First-principles data

InGaZnO₄ (amorphous, low density, 5.53 g/cm³), In atom (neighbours O at 2.05, 2.15, 2.17 and 2.21 Å; H at 1.81 Å; nearest metal Zn at 3.20 Å; 1.81 Å from the defect) at an O vacancy holding one H (charge +1; as H on metal; the missing O was bonded to 2 In and 1 Zn; nearest metals In at 1.9 Å, In at 2.0 Å, In at 3.2 Å, Zn at 3.4 Å and In at 3.4 Å)
functional: HSE06 on r²SCAN geometries
remark: such values missed their lab check, which had only other elements; a learned potential made the glass; includes a lasting rearrangement of the glass
¹¹⁵In C_Q: -191 MHz
electric field gradient asymmetry parameter: 0.36